BL YCI by r2SCAN+rVV10 => W_sep 0.243 J m⁻², tangential stiffness 9.3 GPa/nm, interlayer gap measured between outermost atom centers 3.506 angstrom
Pm-3m RbCaF3(100) on Fm-3m LiCl(100) by r2SCAN+rVV10 => ideal work of separation 0.40 J m⁻², minimum interfacial distance 1.84 angstrom, interface dipole -1.99 eV